Simulation summary

Q: What does DFT-LDA give for Zn-substituted polar orthorhombic ZrO₂ with Zn on 6.25% of cation sites and 3.12% of the O sites vacant to compensate it (fully relaxed, single Zr₃₀Zn₂O₆₂ SQS) (remark: not checked against measurements)?
A: The calculated band gap (counting any defect levels) is 3.52 eV.

Q: What does HSE06 on r2SCAN+rVV10 geometries give for a parallel bilayer of WSe2 in AbA BcB stacking (under a vertical pressure of 4 GPa, sites lettered from the bottom, anions in capitals) (remark: not checked against measurements)?
A: The calculated band gap is 1.58 eV.

Q: What does HSE06 on r2SCAN+rVV10 geometries give for tetragonal (P42/nmc) HfO2 (clamped to the polar phase's (001) plane at -3% biaxial strain, in its own lowest orientation) (remark: not checked against measurements)?
A: The calculated band gap is 6.23 eV.

Q: What does HSE06 hybrid DFT give for tetragonal (P42/nmc) ZrO2 with Al on 12.5% of the cation sites, Ti on 6.25% of the cation sites and compensating vacancies on 3.12% of the O sites (stress-free, one quasi-random Zr26Al4Ti2O62 cell) (remark: not checked against measurements; the tetragonal cell is distorted, and is tetragonal only on average)?
A: The calculated band gap (counting any defect levels) is 5.07 eV.